DFT results

compound; case; theory; remark; C_Q(⁶⁷Zn) [MHz]
amorphous InGaZnO4 (cooled at 3 K/ps); Zn atom (bonded to 4 O at 1.89 to 2.06 Å) (the lower in coupling of 2 such), defect-free, quenched sample 4; HSE06 on r2SCAN geometries; "such values missed their lab check; a learned potential made the glass"; -22.5